First-principles data

At the rev-vdW-DF2 level, the reaction CNH* → NH* + C* on Mo/Si-terminated tetragonal MoSi2(110) shows a transition-state C–N bond length for the bond being broken of 1.99 Å, a transition-state imaginary-mode wavenumber with immobile slab atoms, sign dropped of 447 cm⁻¹, a net adsorbate charge at the transition state from Bader analysis of -2.51 e and a ZPE(TS) − ZPE(reactant state) of -0.08 eV.

According to rev-vdW-DF2, the elementary step CH2C(CH2)NCHC* + * → CH2C(CH2)N* + CHC* on Si-terminated NiSi2(111) has a transition-state C–N bond length for the bond being broken of 2.22 Å, a transition-state imaginary-mode wavenumber with immobile slab atoms, sign dropped of 360 cm⁻¹, a net adsorbate charge at the transition state from Bader analysis of -2.63 e and a ZPE(TS) − ZPE(reactant state) of -0.11 eV.

According to rev-vdW-DF2, CHNH(ads) → CH(ads) + NH(ads) on mixed-terminated (Al/Rh) RhAl(110) has a transition-state C–N bond length for the bond being broken of 2.02 Å, a transition-state imaginary-mode wavenumber with immobile slab atoms, sign dropped of 360 cm⁻¹, a net adsorbate charge at the transition state from Bader analysis of -1.58 e and a ZPE(TS) − ZPE(reactant state) of -0.09 eV.

According to rev-vdW-DF2, CHC(CH)N(a) → CHCCH(a) + N(a) on the Mo(111) facet has a transition-state C–N bond length for the bond being broken of 1.97 Å, a transition-state imaginary-mode wavenumber with immobile slab atoms, sign dropped of 344 cm⁻¹, a net adsorbate charge at the transition state from Bader analysis of -2.37 e and a ZPE(TS) − ZPE(reactant state) of -0.07 eV.

According to rev-vdW-DF2, the elementary step CH2NH* → CH2* + NH* over (Ni,Si)-terminated NiSi(010) indexed with b < a < c has a transition-state C–N bond length for the bond being broken of 2.29 Å, a transition-state imaginary-mode wavenumber with immobile slab atoms, sign dropped of 457 cm⁻¹, a net adsorbate charge at the transition state from Bader analysis of -1.68 e and a ZPE(TS) − ZPE(reactant state) of -0.14 eV.

At the rev-vdW-DF2 level, CN(ads) → C(ads) + N(ads) on Rh(111) covered with 4.0 C atoms nm⁻² (1.01 nm² of surface per periodic cell) shows a transition-state C–N bond length for the bond being broken of 1.86 Å, a transition-state imaginary-mode wavenumber with immobile slab atoms, sign dropped of 323 cm⁻¹, a net adsorbate charge at the transition state from Bader analysis of -0.81 e and a ZPE(TS) − ZPE(reactant state) of -0.05 eV.

According to rev-vdW-DF2, the reaction CH2NH* → CH2* + NH* on Ni-terminated δ-Ni2Si(100) (axes b < a < c) has a transition-state C–N bond length for the bond being broken of 2.18 Å, a transition-state imaginary-mode wavenumber with immobile slab atoms, sign dropped of 329 cm⁻¹, a net adsorbate charge at the transition state from Bader analysis of -1.13 e and a ZPE(TS) − ZPE(reactant state) of -0.12 eV.

At the rev-vdW-DF2 level, the reaction CH3N(CH3)CH2CNCH3* → CH3NCCH2* + N(CH3)2* on Si-terminated CoSi2(111) shows a transition-state C–N bond length for the bond being broken of 2.23 Å, a transition-state imaginary-mode wavenumber with immobile slab atoms, sign dropped of 295 cm⁻¹, a net adsorbate charge at the transition state from Bader analysis of -1.49 e and a ZPE(TS) − ZPE(reactant state) of -0.11 eV.